{"formula": "bare a-InGaZnO4", "case": "C atom (in C4H10In; bonded to 3 H and C; one of 2 alike) of reacted InEt3 (split into C4H10In (on O) and C2H5 (on In)), surface coverage 0.86 nm⁻²", "xc": "r2SCAN+rVV10", "remark": "one small patch, and a learned potential made the glass; other products may be lower", "r(C-H) [Å]": 1.09, "length of the C–C bond [Å]": 1.52, "height above the topmost non-hydrogen atom of the adsorbate-free surface [Å]": 2.9}
{"formula": "clean α-Al2O3(0001) surface", "case": "C atom (bonded to H, 2 C and Zr) of intact adsorbed ZrCp(NMe2)3, surface coverage 0.73 nm⁻²", "xc": "r2SCAN+rVV10", "remark": "partly dissociated, with a bond stretched by over 18%; at best metastable, as a reacted form is lower", "r(C-H) [Å]": 1.09, "C-C bond length (min) [Å]": 1.42, "upper end of the C–C bond-length range [Å]": 1.46, "r(C-Zr) [Å]": 2.56, "height above the topmost non-hydrogen atom of the adsorbate-free surface [Å]": 3.2}